First-principles data

Na3NbBr7 in Cm, monoclinic
functional: r2SCAN+rVV10
net spin moment: 0.0 μB/atom

RhSeF in C2/m, monoclinic
functional: r2SCAN with spin–orbit coupling
r2SCAN+SOC band gap: 0.97 eV

CaPd6Pt6 in Immm, orthorhombic
functional: DFT-r2SCAN
mean Bader charge on calcium atoms: 1.50 e
mean Bader charge on palladium atoms: 0.02 e
mean Bader charge on platinum atoms: -0.27 e

SrLa2Ga6 in P6/mmm, hexagonal
functional: DFT-r2SCAN
Sr 4d partial density of states at the Fermi level per eV per Sr atom: 0.50
La 5d partial density of states at the Fermi level per eV per La atom: 0.90
La 4f partial density of states at the Fermi level per eV per La atom: 0.065
Ga 4s partial density of states at the Fermi level per eV per Ga atom: 0.014
Ga 4p partial density of states at the Fermi level per eV per Ga atom: 0.27

C9H8O2S in P2_1, monoclinic
functional: r2SCAN+rVV10 shifted to the HSE06 gap
n(589 nm) nearly ⊥ ab: 1.79
refractive index along the b axis at 589 nm: 1.86
RI at 589 nm (vibration direction 9° from a): 1.92

Pt2ZnGa3 in Pmc2_1, orthorhombic
functional: DFT-r2SCAN
Pt–Ga nearest-neighbor distance: 2.51 Å
Pt–Zn nearest-neighbor distance: 2.66 Å

CsAtO3 in R3m, rhombohedral
functional: r2SCAN shifted to the HSE06 gap
zero-frequency electronic refractive index: 2.10
high-frequency dielectric constant: 4.40
optical constant n at 589 nm: 2.19
double refraction at long wavelengths: 0.170
birefringence at 589 nm: 0.208
V-number: 14

Pd7Al2Sn in I4/mmm, tetragonal
functional: DFT-r2SCAN
bare conduction-electron plasma energy Ep: 4.48 eV
minimum principal-axis bare plasma energy ħω_p,min: 4.23 eV
Q_LSP (−ε′/ε″) at 633 nm: 0.38
percentage of solar radiation absorbed by an opaque slab: 35 %
T_vis of a 10 nm film: 26 %
width of the hyperbolic frequency range: 0.00 eV

ScMnPdPt in F-43m, cubic
functional: DFT-r2SCAN
atomic volume: 16 A^3/atom

Ti2NiAl3 in P6_3/mmc, hexagonal
functional: DFT-r2SCAN
density of states at the Fermi level: 0.55 per eV per atom

Sr2Ag4Zn3 in Fmmm, orthorhombic
functional: DFT-r2SCAN
mean Sr Bader volume: 19.0 Å3
mean Ag Bader volume: 23.9 Å3
mean Zn Bader volume: 18.8 Å3

ScTaC2 in R-3m, rhombohedral
functional: DFT-r2SCAN
worst-axis ρ0λ: 27.8 ×10⁻¹⁶ Ω m²

BaSrAu2In2 in P-3m1
functional: DFT-r2SCAN
real dielectric function ε1(633 nm): -9.5
absorptive part ε2 of the complex permittivity for 633 nm light: 13

Nb5Pt3 in Cmmm, orthorhombic
functional: DFT-r2SCAN
plasma energy ħω_p: 4.27 eV
root mean square (RMS) electron velocity on the Fermi surface: 4.13 ×10⁵ m/s
ρ0 × λ: 12.1 ×10⁻¹⁶ Ω m²
ħω_p,min: 3.44 eV
Drude plasma energy (maximum over directions): 4.72 eV
ρλ along the most favorable axis: 10.5 ×10⁻¹⁶ Ω m²

Ba2VOF6 in Cc
functional: r2SCAN+U
B0: 63 GPa

PdIrSe6 in P-1, triclinic
functional: DFT-HSE06
calculated band gap: 0.8 eV

La5FeAu2 in Pbam
functional: DFT-r2SCAN
mean Bader charge on lanthanum atoms: 1.04 e
mean Bader charge on iron atoms: -1.64 e
mean Bader charge on gold atoms: -1.77 e

C8H16CuN8Ni in P-1, triclinic
functional: r2SCAN+rVV10
rate of change of the band gap with pressure: -13.2 meV/GPa
calculated V(dE_g/dV): 0.18 eV
calculated aV (lowest direct gap): 0.83 eV
modulus of hydrostatic compression: 13.9 GPa

SrCu4Ga6 in P-6m2
functional: DFT-r2SCAN
L* (CIELAB colour): 87
colour parameter a*: 1
colour coordinate b*: 0.00
C*: 1

Cs2KScF6 in Fm-3m, cubic
functional: DFT-HSE06
calculated Eg^dir: 9.17 eV
calculated electronic band gap Eg with SOC included: 9.15 eV

Mg7SBr12 in R-3, rhombohedral
functional: r2SCAN+rVV10
electron density-of-states effective mass: 0.31 mₑ
Nc at room temperature: 4.3e+18 cm⁻³
energy separation between the two lowest conduction bands: 0.83 eV
hole effective mass: 5.5 mₑ
mdh*: 8.5 mₑ
effective density of states for holes at room temperature: 6.2e+20 cm⁻³

DyCdInCl6 in P-31c, trigonal
functional: r2SCAN+rVV10
remark: 4f levels left out
calculated band gap: 3.1 eV

CaZrN2 in R-3m, rhombohedral
functional: DFT-HSE06
calculated Eg^dir: 2.13 eV
calculated electronic band gap Eg with SOC included: 1.38 eV

C6H5F in P4_32_12, tetragonal
functional: r2SCAN+rVV10
C 2p electron count per atom (filled states): 2.8
occupied C 2p band center relative to the valence band maximum: -4.16 eV
H 1s electron count per atom (filled states): 0.7
occupied H 1s band center relative to the valence band maximum: -5.28 eV
F 2p electron count per atom (filled states): 5.3
occupied F 2p band center relative to the valence band maximum: -5.48 eV